Compound & Symmetry & System & Functional & Remark & Result \\
\hline
β-Si3N4(0001) with 6.0 OH and 6.0 NH per nm² & - & O atom (bonded to C and Al; accepting 2 H bonds from O) of intact adsorbed AlMe2(OiPr), coverage 0.67 per nm² & HSE06 ΔSCF on r²SCAN+rVV10 geometries & not checked against measurements; the surface is metastable, as it has a lower form & chemical shift ΔE$_b$ of the O 1s photoelectron line, taking O attached to C and Al in gas-phase AlMe₂(OiPr) as zero -0.09 eV \\
4H-silicon carbide & - & Al atom occupying a Si lattice site adjacent to a Sc atom occupying a Si lattice site, in its lowest form at each charge & HSE06 hybrid DFT & the spin is unsure; not checked against measurements & P$_{min}$ (q = 0), lowest principal value of the elastic dipole tensor P$_{ij}$ (P > 0 for expansion) 11.9 eV; intermediate eigenvalue of the elastic dipole tensor in charge state 0 (positive for lattice expansion) 20.8 eV; highest principal component of the elastic dipole tensor, P$_{max}$ (charge state 0, positive for expansion of the host) 20.9 eV \\
bixbyite indium oxide & Ia$\bar{3}$, No. 206 & Ga atom occupying an In lattice site adjacent to F in an interstitial position, charge 0, spin 1/2, on the In site with 6 O at a mean 2.18 Å, about C1 symmetry, nucleus: O with 1 Ga at 2.12 Å and 3 In at 2.16 to 2.21 Å, 2.49 Å from the atom with the most spin & HSE06 hybrid DFT & - & oxygen-17 hyperfine interaction tensor eigenvalue closest to zero -6.61 MHz; principal component of A(¹⁷O) with the second-largest magnitude -6.70 MHz; ¹⁷O A-tensor eigenvalue of largest magnitude -58.9 MHz; core-polarization contribution to the ¹⁷O isotropic hyperfine coupling constant 14.8 MHz \\
formation of Pt(C$_2$H$_5$)(CH$_3$)$_2$I(CO) from Pt(CH$_3$)$_2$(CO) and CH$_3$CH$_2$I by gas-phase oxidative addition & - & - & ωB97X-D3(BJ) & - & activation entropy at 298 K and 1 bar relative to the separated reactants on the singlet surface -183.8 J/(mol K); ZPVE term in the enthalpy barrier for the singlet channel with respect to infinitely separated reactants 2.0 kJ/mol \\
HBr on F/H-terminated AlN(10$\bar{1}$0) (one F atop every surface Al, one H atop every surface N) & - & coverage 1.08 per nm², intact & r²SCAN+rVV10 & not checked against measurements & adsorption energy, negative when adsorption is favourable -0.44 eV \\
amorphous indium zinc oxide with an atomic In:Zn ratio of 2:1 & - & In atom (bonded to 6 O at 2.09 to 2.40 Å), defect-free, quenched sample 6 & HSE06 on r²SCAN geometries & such values missed their lab check, which had only other elements; a learned potential made the glass & quadrupole coupling constant C_Q of ¹¹⁵In -286 MHz \\
acid hydrolysis of the Al–N bond in the AlN cluster model Al(NH$_2$)$_2$(NH$_3$)-NHAl(NH$_2$)$_2$(NH$_3$) by aqueous H$_3$O⁺ & - & 3 further explicit waters, etchant at 1 mol/L, hydrolysis & ωB97M-V/C-PCM//B3LYP-D4 & this method missed its lab check; includes the metal's uptake of water; the metal may hold too few waters; forms with a further bridge, which can be much lower, were left out & Gibbs energy change ΔG for forming the prereaction complex from the separated reactants at 25 °C -346.8 kJ/mol; Gibbs energy of the activated complex for aluminum–nitrogen bond rupture minus that of the isolated reactants at 25 °C -296.5 kJ/mol; Gibbs free energy of the product complex relative to the separated reactants at 25 °C -354.7 kJ/mol \\
m-hafnium oxide & - & Ba atom occupying a Hf lattice site adjacent to a Si atom occupying a Hf lattice site, charge -2 & r2SCAN meta-GGA & such values missed their lab check, which had only other elements & initial-state Hf 4f core-level binding energy shift relative to the pristine crystal for an atom 2.9 Å from the defect center -0.23 eV \\
hexagonal lanthanum oxide & P$\bar{3}$m1, No. 164 & Si atom occupying a La lattice site adjacent to a Zr atom occupying a La lattice site, charge +1, spin 1/2, about Cs symmetry, nucleus: La with 7 O at 2.37 to 2.72 Å, 5.76 Å from the atom with the most spin, mean of 2 alike & r²SCAN on HSE06 geometries & hardly checked against measurements for such a metal; this charge is never the stable one; the isotropic part lacks core polarization & ¹³⁹La isotropic hyperfine coupling constant 8.18 MHz; ¹³⁹La dipolar hyperfine term A$_{dip}$ (A∥ = A$_{iso}$ + 2A_dip) 0.32 MHz \\
reaction Hf(N(CH3)2)Cp(NH)* → Hf(HN(CH3)2)CpN* on Hf/N-terminated HfN(100) & - & - & rev-vdW-DF2 & this method missed its lab check & E$_{TS}$ − E$_{IS}$, with the adsorbed reactant as initial state 2.81 eV \\
zirconium disilicide (ZrSi$_2$) & Cmcm, No. 63 & vacancy-mediated migration of Co, on Si's site, paired with a vacancy of Si, axes c < a < b & RPBE on r²SCAN geometries & the same calculation in r2SCAN missed its lab check & activation energy of diffusion at a fixed vacancy concentration 1.12 eV \\
O-vacancy defect near the SiO$_2$/Si$_{0.25}$Ge$_{0.75}$(001) interface, Si$_{0.25}$Ge$_{0.75}$ strain-free & - & 1.4 Å into the amorphous SiO2 from interface 1, total charge 0, reaction: Si-Si + H2 → Si-H + H-Si & HISS & one path at one site in one model; the products have a lower arrangement; not checked against measurements & formation energy of the final state from the neutral site and gas-phase H$_2$ 0.90 eV \\
polar orthorhombic (Pca21) HfO2 with Sc on 6.25% of the cation sites and P on 6.25% of the cation sites & - & stress-free, one quasi-random Hf28Sc2P2O64 cell & r²SCAN+rVV10 & - & mean static dielectric constant at fixed strain 24.0; ε$_{11}$^S (static, a = long axis) 19.0; b-axis static k value at fixed strain 25.3; low-frequency dielectric constant along [001], the polar axis, at constant strain 27.7 \\
Si-decorated Σ13(431)/[$\bar{1}$11] STGB in bcc-W & - & substituting for W, 3.91 solute atoms per nm² & r2SCAN meta-GGA & the solute changed the boundary's structure & shortest Si–W interatomic distance 2.47 Å; closest Si-Si approach 2.74 Å; Bader-analysis charge state of the silicon solute (negative = electrons gained) -0.53 e; grain boundary expansion relative to the clean boundary, measured along the boundary normal -0.19 Å \\
an α-In2Se3-type monolayer of AlGaSSe2 (Se-Al-S-Ga-Se from the bottom) & - & relaxed from a polar start, fourfold metal below and sixfold above & r2SCAN meta-GGA & not checked against measurements; the polar form is unstable; another form is lower than the polar one & lattice parameter a 3.743 Å; thickness between the outermost atomic planes 6.05 Å; out-of-plane offset of the central anion from the metals' mean height, positive upward 0.316 Å; out-of-plane dipole moment per unit area P_2D (positive upward) -12.53 pC/m; electrostatic potential difference (top vacuum minus bottom vacuum) -1.415 V \\
pre-reaction complex of the gas-phase ligand exchange AlF$_3$ + BBr$_3$ → AlBrF$_2$ + BBr$_2$F & - & singlet & PBE0-D3(BJ)//ωB97X-D3(BJ) & not checked against measurements & enthalpy minus the summed enthalpies of the isolated reactants, all at 298 K -44.6 kJ/mol \\
OH-terminated anatase TiO$_2$(001) (4.7 terminal OH nm⁻²) & - & surface Ti atom (bonded to 5 O, and to Cl of the adsorbate; 1.6 Å below the adsorbate-free surface's top heavy atom; one of 2 alike) beside intact adsorbed Si(nPr)Cl3, coverage 0.78 per nm² & r²SCAN+rVV10 & the real surface's full reconstruction is left out & length of the shortest titanium–oxygen bond 1.77 Å; longest Ti-O bond distance 2.14 Å; surface–adsorbate Ti–Cl bond length 2.50 Å \\
hydroxylated α-cristobalite SiO$_2$(101) (single silanols, 4.9 OH/nm²) & - & gain peak (mostly the O-H stretch of hydrogen-bonded OH bonded to Si) in the infrared difference spectrum (after less before, reacting groups only, field normal to the surface, 20 cm-1 line width) of the step O-HfCl3* + iPrOH → O-HfCl2(OiPr)* + HCl (earlier: HfCl4 binds at O-H and loses Cl as HCl), 1.6 nm² cell & r²SCAN+rVV10 & such values missed their lab check in r2SCAN+rVV10; the product may have lower forms & ν̃_harm 3565 cm⁻¹ \\
dissociation H$_2$O* → OH* + H* on the Mo(110) surface precovered with 1.1 toluene molecules per nm² & - & 1.75 nm² cell & optB88-vdW//rev-vdW-DF2 & the same calculation in rev-vdW-DF2 missed its lab check on clean surfaces' barriers; any barrier to entering the layer is left out & apparent activation energy relative to the gas-phase reactant -0.22 eV \\
H interstitial near the Ge(001) interface with HfO$_2$ & - & 0.1 Å into the Ge from interface 2, the lower (001) face of Ge against HfO2, bonded to 1 O at charge +1, bonded to 1 O at charge -1, Fermi level at the VBM of Ge, against H2 molecules & HISS & one site in one model; includes a wider rearrangement of the stack; the H stays a proton, with its electrons on the stack's own atoms; not checked against measurements & formation energy for a defect charge of 0 0.34 eV; formation energy for a defect charge of -1 0.96 eV \\
amorphous In-Ga-Zn oxide (In:Ga:Zn = 1:2:1) & - & In atom (with a share of the trapped electrons; neighbours O at 2.04, 2.17 and 2.20 Å; nearest metal Ga at 2.85 Å; 1.79 Å from the defect) at an O vacancy (charge 0; the missing O was bonded to 1 In, 1 Ga and 1 Zn; nearest metals Ga at 1.7 Å, In at 1.8 Å, Zn at 1.9 Å, Ga at 3.7 Å and In at 4.0 Å) & LAK ΔSCF on r²SCAN geometries & not checked against measurements; a learned potential made the glass & In 3d chemical shift in binding energy, referenced to the average of all In sites in the defect-free film -0.19 eV \\
zinc blende GaN doped with 16.7% Sb on the cation sites & - & stress-free, one quasi-random Ga40Sb8N48 cell & DFT-LDA & not checked against measurements; sensitive to the k-mesh or electronic state & relative energy with respect to the wurtzite phase 0.7 meV per formula unit \\
hafnium diboride (HfB$_2$) & P6/mmm, No. 191 & cleavage fracture on (10$\bar{1}$0) planes, AlB2-type structure, cut between atomic planes 0.91 Å apart, with Hf outermost on one side and B on the other & r2SCAN meta-GGA & - & areal density of broken bonds 64.1 per nm²; elastic stiffness C′_33 (x′_3 along the plane normal) 622 GPa \\
bixbyite dysprosium oxide & - & Cr in an interstitial position & r²SCAN with HSE06 band edges & a lower state may be missing; a further charge may be stable & lowest stable net charge 0.00 e \\
diamond cubic silicon & - & substitutional Ge impurity adjacent to interstitial Si, net spin 0 μB at charge +2 and 1 μB at charge +1 & DD-r²SCAN & one charge is never the lowest (negative U); such values missed their lab check & relaxation energy in charge state +2, from the equilibrium geometry of charge state +1 0.40 eV; Huang–Rhys factor S for relaxation in charge state +2 from the geometry of charge state +1 20; effective phonon energy at charge +2, +2/+1 configuration coordinate 20 meV; relaxation energy in charge state +1, from the equilibrium geometry of charge state +2 0.21 eV; Huang–Rhys factor S for relaxation in charge state +1 from the geometry of charge state +2 11; effective phonon energy at charge +1, +2/+1 configuration coordinate 19 meV \\
MgZn$_3$Se$_4$ & P$\bar{4}$3m, No. 215 & Si in an interstitial position, an ordered alloy & r2SCAN meta-GGA & the guest may have taken a host atom's site & Bader charge on Si for defect charge state q = +4 2.12 e \\
gaseous IrOI & - & name: iodooxoiridium & binary-encounter-Bethe (BEB) theory on Hartree-Fock orbitals with an ωB97M-V threshold & not checked against measurements; its ionization threshold is unsure; a ground state's spin is unsure; spin-contaminated & total ionization cross section at an incident electron energy of 10 eV 0.0407 Å² \\
amorphous indium zinc oxide with an atomic In:Zn ratio of 1:3 & - & O atom (bonded to 1 In and 3 Zn; 3.69 Å from the defect) at an O vacancy (charge 0; the missing O was bonded to 2 In and 2 Zn; nearest metals Zn at 1.8 Å, In at 2.2 Å, In at 2.2 Å, Zn at 2.4 Å and Zn at 3.1 Å) & HSE06 on r²SCAN geometries & such values missed their lab check; a learned potential made the glass; it may ionize in a larger cell & C_Q (e²qQ/h) of ¹⁷O -2.70 MHz \\
a regular As-As bond with added H near the interface of Al2O3 on As-terminated In0.5Ga0.5As(001) & - & 1.2 Å into the In0.5Ga0.5As from interface 2, the lower As-terminated (001) face of In0.5Ga0.5As against Al2O3 & HSE06 hybrid DFT & one site in one model; a lower state of another sort isn't counted; includes a wider rearrangement of the stack; not checked against measurements & energy released on binding a free H atom, with the defect in charge state 0 both before and after 2.02 eV \\
cluster of 4 Pt atoms on a single layer of 1T-PtSe$_2$ & - & unreacted with the surface & HSE06+D3(BJ)//r²SCAN+rVV10 & the same calculation in r2SCAN+rVV10 missed its lab check; rests on an intact structure that is metastable against reacting with the surface & energy change on going from the flat-lying to the heaped or upright form -0.66 eV \\
zircon-type ZrSiO$_4$ & - & Ge atom occupying a Zr lattice site & r²SCAN with HSE06 band edges & such peaks were too low in GaN & luminescence band maximum for radiative capture of a hole by the defect with charge -2 2.76 eV \\
SiH$_3$CH$_3$* → CH$_3$* + SiH$_3$* over CoSi(100) terminated by Co and Si, Cl precoverage 8.5 nm⁻² & - & 1.17 nm² cell & harmonic transition-state theory on RPBE//rev-vdW-DF2 & the surface itself rearranges; the saddle has no imaginary mode on a rigid slab; the layer rearranges into a higher form than its reference, and a lower one may exist & log10 of the site-normalized backward rate constant in s⁻¹ at unit coverages, 300 °C 1.0 \\